DFT results

ordered GeSe₀.₂₅Te₀.₇₅ (Cm) by rSCAN (remark: doubtful: it includes the strain energy of another functional's geometry) -> E_f -0.1 eV per atom
Ti4Ge2SnPb (P2/m) by MS0 -> E_f -0.3 eV per atom
intermetallic MgPdAu₆ (I4/mmm) by PET-OMat-S (machine-learned potential) -> E_f -0.3 eV per atom
intermetallic LaY₂Zn₆Al₆ (Fmmm) by PBEsol -> E_f -0.4 eV per atom
Mo3Co2Ni (P-6m2) by vdW-DF-cx (remark: doubtful: it includes the strain energy of another functional's geometry) -> E_f 0.2 eV per atom
MnNi2 (Immm) by BEEF-vdW (remark: not the ground state; doubtful: it relaxed to a cell whose proportions differ from the given one's by over 8%) -> E_f 0.0 eV per atom
PbBeSSe (Cm) by r2SCAN (remark: doubtful: it includes the strain energy of another functional's geometry) -> E_f -0.7 eV per atom
C₆H₁₂Cl₂HgN₄Te₃ (P-1) by r2SCAN+rVV10 -> E_f -0.1 eV per atom
niobium palladium silicide NbPdSi (Imma) by r2SCAN -> E_f -0.5 eV per atom
intermetallic Ir₄HgGa₃ (P4/mmm) by PBEsol -> E_f -0.1 eV per atom
C₂H₅N₃O₃ (Cc) by OFR2 (remark: doubtful: it includes the strain energy of another functional's geometry) -> E_f -0.4 eV per atom
V5CrFe4 (P4/mmm) by PBEsol -> E_f -0.2 eV per atom
zirconium tungsten titanium carbide Zr₂W₃TiC₆ (P4mm) by SG4 -> E_f -0.4 eV per atom
Hf2NbS5Te (Cm) by MACE-MPA-0 (machine-learned potential) (remark: doubtful: it includes the strain energy of another functional's geometry) -> E_f -1.3 eV per atom
Hf₂S₄Te₂V (P3m1) by r2SCAN+D3(BJ) -> E_f -1.3 eV per atom
B₃Ca₂N₆NaSr₂ (Fmmm) by PBEsol -> E_f -1.1 eV per atom
AlBiInP (P3m1) by revTPSS -> E_f 0.0 eV per atom
intermetallic NiAg₄ (Immm) by HSE06 -> E_f 0.2 eV per atom
intermetallic Nb₃Au (P4/nmm) by PET-OMat-S (machine-learned potential) -> E_f -0.1 eV per atom
aluminum niobium oxide AlNbO₄ (Cmcm) by RPA@r2SCAN -> E_f -2.9 eV per atom
SbAlO3 (R3m) by MS2 (remark: doubtful: it includes the strain energy of another functional's geometry) -> E_f -2.3 eV per atom
Bi₄SSeTe₄ (R3m) by r2SCAN+rVV10 -> E_f -0.3 eV per atom
hafnium tin platinum selenide HfSnPtSe₆ (R3) by TM (remark: doubtful: it includes the strain energy of another functional's geometry) -> E_f -0.7 eV per atom
intermetallic MgAg₃ (Pmmn) by r2SCAN -> E_f -0.1 eV per atom